Simulation summary

Calculations on OH adsorbed at the bare (001) facet of anatase-phase TiO2 (non-dissociative adsorption, θ = 0.78 nm⁻²) with RPBE-D3//r²SCAN+rVV10 (remark: not checked against measurements; the real surface's reconstruction is left out; the surface is metastable, as it has a lower form; a bond of the surface opens) yield an adsorption energy (negative if bound) of -2.08 eV.
With harmonic transition-state theory on optB88-vdW//rev-vdW-DF2, we obtain for the reaction Co(CH2CHCH2)(CO)3* → Co(CO)3* + CH2CHCH2* on Si-terminated CoSi2(111) precovered with 8.1 Cl per nm² (1.49 nm² cell) (remark: the same calculation in rev-vdW-DF2 missed its lab check on clean surfaces' barriers; the surface itself rearranges; a lower path may have been missed; may be too fast, as any rise to the separated fragments isn't counted) a 200 °C forward rate constant, log10(k/s⁻¹) of -10.1, a 300 °C forward rate constant, log10(k/s⁻¹) of -6.0, a 400 °C forward rate constant, log10(k/s⁻¹) of -3.1 and a log10 γ (reaction probability per gas-phase collision with the surface, no blocking by the layer, 300 °C) of -18.4.
Calculations on the point defect Se_O in tetragonal PbTiO3 (P4mm) (substitutional site 1b, coordination number 1 with Ti ligands, mean bond length at the site 1.76 Å) with r²SCAN with HSE06 band edges (remark: an unsure finite-size correction) yield a zero-phonon energy for electron capture at a centre of charge +6 of 2.23 eV, a relaxation energy for electron capture in charge state +6 of 0.47 eV, a mean phonon energy E_ph for capture of an electron by the +6 charge state of 52 meV, a lower limit on the Huang–Rhys factor for electron capture by a center of charge +6 of 8.9, a classical energy barrier to non-radiative electron capture by the defect in charge state +6 of 1.67 eV and a PL FWHM (300 K, electron capture, initial charge +6) of 0.42 eV.
With HSE06 on r²SCAN geometries, we obtain for an O atom (bonded to 1 In, 2 Ga and 1 Zn; 2.43 Å from the defect) at an O vacancy holding two H (charge 0; as two H on metals; the missing O was bonded to 1 In, 1 Ga and 1 Zn; nearest metals Ga at 1.7 Å, Zn at 2.1 Å, In at 2.3 Å, Ga at 3.3 Å and Ga at 3.7 Å) in a-In–Ga–Zn–O with cation ratio In:Ga:Zn = 1:4:1 (remark: such values missed their lab check; a learned potential made the glass) a ¹⁷O quadrupole coupling constant (C_Q) of 3.85 MHz.
Calculations on a vacancy of Sn next to interstitial H in α-SnO (P4/nmm) (charge -1, C1 but nearly Cs symmetry, local vibrational mode: the highest of 3, mainly a stretch of O-H) with r2SCAN yield a mode kinetic energy fraction on the defect H of 0.94, a fraction of the mode's kinetic energy on one O atom 0.97 Å from the defect H atom of 0.06 and an inclination to the c axis of the motion of the hydrogen atom in the defect of 62 deg.
Calculations on the gas-phase reaction VCl4 + HCOOH → V(HCOO)Cl3 + HCl with PW6B95-D3(BJ)//ωB97X-D3(BJ) (remark: the same calculation in ωB97M-V missed its lab check on transition metals' reaction enthalpies) yield a Δ_rH(298 K) of 21.6 kJ/mol.
Calculations on O_i near SiO2 on polar-face 4H-SiC (model 3) (4.6 Å into the 4H-SiC from interface 1 (4H-SiC Si face (0001) against SiO2), q=0 bonding 1 C + 1 Si, q=-2 bonding 3 Si) with HISS (remark: one site in one model; the same calculation in HSE06 missed its lab check) yield a thermodynamic transition level ε(0/-2) relative to the 4H-SiC valence band maximum of 3.19 eV.
Calculations on an O atom (bonded to 2 Ga and 1 Zn at 1.85 to 2.00 Å) (the lower in coupling of 2 such) in amorphous Ga-Zn oxide (Ga:Zn = 5:1) (defect-free, quenched sample 7) with LAK on r²SCAN geometries (remark: such values missed their lab check; a learned potential made the glass) yield a ¹⁷O quadrupole coupling constant (C_Q) of 4.84 MHz.
With RPBE//rev-vdW-DF2, we obtain for the reaction Ru(CH2CHCHCH2)(PhEt)* → Ru(CH2CHCCH2)(PhEt)* + H* on Ru(10-15) precovered with 5.9 CO per nm² (1.69 nm² cell, PhEt: ethylbenzene) (remark: an adsorbed state may be short-lived) a reaction barrier measured from the adsorbed reactant of 0.78 eV.
With ωB97M-V/SMD//B3LYP-D4, we obtain for cleavage of the Zr–O bond of ZrF3–OSi(OH)3, a molecular model of zirconium silicate, by HF together with H3O⁺ in water (reactants plus 3 explicit H2O, preformed etchant complex conc. 1 M, incoming group attaches to the metal first) (remark: this method missed its lab check; the metal has fewer neighbors than in many solids, so may react far more easily than its film; the metal may hold too few waters; ωB97M-V's barriers on metals are below measured ones; forms with a further bridge, which can be much lower, were left out) a Gibbs free energy barrier at 25 °C (largest rise from the reactants or any preceding minimum) of 26.8 kJ/mol and a log10 of the per-bond transition state theory rate in s⁻¹ at 25 °C with 1 M preformed etchant complex of 8.1.
With r2SCAN, we obtain for Ga_Al near the Al2O3/GaN(0001) interface (Al2O3/GaN interface #1 (Ga-polar, (0001)), 2.8 Å on the amorphous Al2O3 side, bonded to 6 O) (remark: one site in one model; shallow levels aren't counted) a defect charge q stable over the whole GaN bandgap of 0.00 e.
With PBE0-D3(BJ) on r²SCAN+rVV10 geometries, we obtain for the reaction Si-O + HBr → Si-Br + H-O of one molecule with one Si-O bond in organosilicate glass (SiCOH) with one methyl group to three Si (modelled as Si30C10O55H30) (at one 1.62 Å bond picked for a low transition state, with the attacked Si bonded to 4 O, and the leaving O to 2 Si at an angle of 122° to the bond) (remark: barely checked against measurements; the glass is a bond-switching model; probably about 0.2 eV too low, to judge by coupled cluster on molecules; the attacked bond doesn't fully break) a transition state energy E_TS (referenced to the free gas and pristine glass) of 0.63 eV and an activation energy relative to the molecule's lowest-energy state next to the bond of 1.11 eV.
Calculations on isolated Co_ad on Pt(111) with a 1/4 ML I adlayer with r²SCAN+rVV10 (remark: not checked against measurements; the adatom is metastable, as it's lower once it enters or rearranges the surface; it may sink or react before it hops; the slab's magnetism may be an artefact; the added element's arrangement is assumed) yield a ΔE_hop, easy direction of 0.527 eV.
With r2SCAN, we obtain for an In atom (bonded to 5 O; 3.76 Å from the defect) at an O vacancy holding one H (charge -1; as H on metal; the missing O was bonded to 1 In and 3 Ga; nearest metals In at 1.5 Å, Ga at 1.7 Å, Ga at 2.1 Å, Ga at 2.7 Å and Ga at 3.0 Å) in amorphous In-Ga oxide (In:Ga = 1:1) (remark: such values missed their lab check, which had only other elements; a learned potential made the glass; metals trap two of the electrons, and in HSE06 such forms are almost never as stable as charge +1; includes a lasting rearrangement of the glass) a ¹¹⁵In nuclear quadrupole coupling constant (C_Q) of -105 MHz and an electric field gradient asymmetry parameter of 0.83.
With r2SCAN, we obtain for a substrate-free layer, 0.71 nm thick, parallel to the (0001) plane of WC (P-6m2) (5 atomic layers, W-terminated on both sides, ordered N adlayer of 6.8 atoms/nm² on the top surface, T = 300 K, transport along [1-100]) (remark: not checked against measurements) a conductance per unit width in the ballistic limit of 5.89 G₀/nm, a ballistic conductance per unit area of 0.643 ×10¹⁵ S/m², a ballistic conductance per area normalized to the bulk value of 2.43, a bulk-normalized conductivity (CRTA, same τ as bulk) of 2.13 and a ballistic conductance normalised by that of the bare film for the same transport direction of 1.25.
Calculations on yttrium-doped HfO2, monoclinic P21/c polymorph, 6.25% cation-site substitution, 1.56% of O sites vacant as compensation (epitaxial constraint: polar phase (111), biaxial strain +2%, orientation of lowest energy for this phase, 1 SQS, Hf30Y2O63) with PBEsol (remark: not checked against measurements) yield a ΔE relative to the polar Pca2_1 film of -14.0 meV per formula unit.
With r2SCAN, we obtain for the Hf_Al–N_O pair in rhombohedral LaAlO3 (R-3c) (energetically preferred configuration in each charge state) (remark: rough, as the host's stress is far from linear; not checked against measurements) a rate of change with pressure of E_T − E_V for the (+2/0) level of -4 meV/GPa and a linear pressure coefficient of E_CBM − ε(+2/0) of -2 meV/GPa.
With r²SCAN+rVV10, we obtain for the reaction O-H* + Si2Cl6 → O-Si(SiCl3)Cl2* + HCl (first ligand exchange; SiCl3 = trichlorosilyl) on hydroxylated monoclinic ZrO2(-111), with 2.3 terminal OH, 2.3 bridging OH and 2.3 H2O per nm² (lateral cell size 1.33 nm²) (remark: other bonds change too; the saddle covers only a later part of the step; charges from the smooth valence density) a net charge on the reacting O atom from Bader analysis of the transition state of -1.50 e, a net charge on the reacting H atom from Bader analysis of the transition state of 0.44 e, a net charge on the reacting Si atom from Bader analysis of the transition state of 2.42 e and a net charge on the reacting Cl atom from Bader analysis of the transition state of -0.47 e.
With HSE06 on r²SCAN geometries, we obtain for a Ga atom (neighbours O at 1.84, 1.85 and 1.88 Å; H at 1.66 Å; nearest metal Ga at 3.10 Å; 1.66 Å from the defect) at an O vacancy holding one H (charge +1; as H on metal; the missing O was bonded to 3 Ga; nearest metals Ga at 1.7 Å, Ga at 2.1 Å, Ga at 2.2 Å, Ga at 3.4 Å and Ga at 3.6 Å) in amorphous ternary oxide containing indium and gallium in a mole ratio of 1 to 5 (remark: such values missed their lab check; a learned potential made the glass; the structure isn't a minimum in HSE06) a ⁷¹Ga NMR quadrupolar coupling parameter C_Q of -16.9 MHz and an electric field gradient asymmetry parameter of 0.68.
Calculations on an O atom (bonded to 3 In; 3.94 Å from the defect) at an O vacancy (charge +2; the missing O was bonded to 2 In and 1 Ga; nearest metals Ga at 2.3 Å, In at 2.5 Å, In at 2.5 Å, Ga at 2.6 Å and In at 2.9 Å) in amorphous In-Ga oxide (In:Ga = 3:1) with r2SCAN (remark: not checked against measurements; a learned potential made the glass; without the cell's charged background, about 0.2 eV higher per unit of positive charge; with the core hole its sign may differ) yield an initial-state O 1s core-level shift (CLS) from the mean O binding energy in the defect-free film of -0.10 eV and an O 1s binding energy shift without final-state effects, relative to the same atom in the absence of the defect of 0.01 eV.
Calculations on the reaction cyclo[CH(CH2CH3)CH2CH2CH2CH2]* → cyclo[C(CH2CH3)CH2CH2CH2CH2]* + H* on Ir(100) with rev-vdW-DF2 (remark: not checked against measurements) yield a reaction energy with each species adsorbed separately of -0.17 eV.
Calculations on a Cl atom (no bond to the surface; accepting 5 H bonds from N) of reacted HCl (split into Cl (with no bond to the surface) and H (on N)) on GaN (10-10) face with all top gallium sites singly occupied by NH2 and all top nitrogen sites singly occupied by hydrogen (areal coverage of 1.01 per square nanometer) with PBEsol ΔSCF on r²SCAN+rVV10 geometries (remark: its lab check passed, but had no case like this; other products may be lower) yield a Cl 2p3/2 core ionization energy (relative to the vacuum level of the surface with no adsorbate, calibrated using one experimental peak) of 201.48 eV.
Calculations on Si nitride Si-N bond cleavage by OH⁻ (Si(NH2)3-NH2 cluster, aqueous phase) (extra explicit waters: 2, etchant: 1 M, mechanism: associative) with LC-ωPBE-D3(BJ)/SMD//B3LYP-D4 (remark: this method missed its lab check; the change with temperature is unreliable; ωB97M-V's Si-N barriers are far below those from measured etch rates) yield a log10 of the reaction rate per bond in 1/s from the Eyring equation at 80 °C with 1 M etchant of -0.3.
Calculations on In migration by the vacancy mechanism in TaN (P-6m2) (on N's site, paired with a vacancy of N) with r2SCAN (remark: this method missed its lab check; may not be converged with the cell's size; a structure wasn't relaxed in its final electronic state) yield an activation energy of diffusion at a fixed vacancy concentration of 3.26 eV.
Calculations on gaseous MnEt(CO)4⁺ (doublet, cation of: tetracarbonyl(ethyl)manganese) with PBE0-D3(BJ)//ωB97X-D3(BJ) yield a ΔE_elec (quartet − doublet) of 0.70 eV.
Calculations on the point defect Co_Sn in tetragonal rutile SnO2 (charge -1, spin 2, about D2h symmetry, nucleus: O with 2 Sn at 2.03 to 2.04 Å and 1 Co at 2.04 Å, 2.04 Å from the atom with the most spin, mean of 4 alike) with r²SCAN on HSE06 geometries yield a nuclear quadrupole coupling constant of ¹⁷O of 5.19 MHz and a Voronoi atomic spin population ρ of 0.125 electrons.
Calculations on one impact of a neutral 25 eV Ar atom on ML WS2 (θ = 0°, impact point 0.1 Å from the topmost atom, S, trajectory 0.10 Å from top-level S and 1.73 Å from W lying 1.6 Å beneath the top, T = 0 K, at the instant of maximum force on the projectile) with PBEsol on r²SCAN geometries (remark: not checked against measurements; one trajectory, not a mean) yield a potential energy U, with U = 0 for the slab at rest and the projectile infinitely far away of 11.97 eV.
Calculations on the reaction Sc(acac)3* → Sc(CH3C(O)CHC(CH2)O)(acac)2* + H* on Al/Sc-terminated Al3Sc(111) precovered with 1.5 acac per nm² (2.03 nm² cell, acac: acetylacetonate) with RPBE//rev-vdW-DF2 (remark: the barrier may be too high, as the path starts above the reactants' lowest state; the layer rearranges into a higher form than its reference, and a lower one may exist) yield a TS energy vs. gas-phase reactant of 2.87 eV.
Calculations on an ordered alloy formed by replacing 1 out of every 8 In atoms with C in InP (F-43m) (electrically neutral R3m cell of In7CP8, tensile test along [111], fully relaxed apart from the imposed strain) with r2SCAN (remark: the cell distorts with no load, and only one orientation of that was followed) yield a total magnetic moment of the 16-atom cell at a tensile strain of 0% of 0.63 Bohr magnetons, a total magnetic moment of the 16-atom cell at a tensile strain of 1% of 0.71 Bohr magnetons, a total magnetic moment of the 16-atom cell at a tensile strain of 2.5% of 0.74 Bohr magnetons, a total magnetic moment of the 16-atom cell at a tensile strain of 5% of 0.77 Bohr magnetons, a total magnetic moment of the 16-atom cell at a tensile strain of 7.5% of 0.79 Bohr magnetons and a total magnetic moment of the 16-atom cell at a tensile strain of 10% of 0.83 Bohr magnetons.
Calculations on Rh impurity in VN (P-6m2) (rich limits from the elemental reference phases or the onset of spontaneous vacancy formation, neglecting secondary compound phases) with r2SCAN (remark: this method missed its lab check; may not be converged with the cell's size; this route is in doubt) yield an equilibrium E_a for N-vacancy-assisted diffusion from the ground-state site, V-rich of 5.58 eV and an equilibrium activation energy for diffusion by the N vacancy mechanism, relative to its most stable site (N-rich limit) of 13.71 eV.
Calculations on one impact of a neutral 15 eV Ar atom on initially bare Si(100), with buckled dimers (p(2×2)), after adding 13.5 F per nm² (incident along the normal, on a line that passes 0.72 Å from F 1.0 Å above the top and 1.81 Å from Si 0.2 Å below the top, slab at 0 K) with r²SCAN molecular dynamics (remark: not checked against measurements; one trajectory, not a mean) yield a broken-bond count in the slab among the atoms that remain, after relaxation of 3 and a number of new bonds in the slab between the atoms that remain, after relaxing of 2.
With HSE06, we obtain for a Ga atom (bonded to 3 N at 1.86 to 1.87 Å; 2.4 Å from the defect's centre; 3.4 Å into the Al0.25Ga0.75N from the interface at the N face (000-1) of GaN) at an N vacancy (charge +3; 4.1 Å into the Al0.25Ga0.75N from the interface at the N face (000-1) of GaN) in a stack of coherently strained Al0.25Ga0.75N on GaN(0001) (remark: one small model of the interface; the alloy is an ordered stand-in) a ground-state IAO charge of Ga of 0.89 e.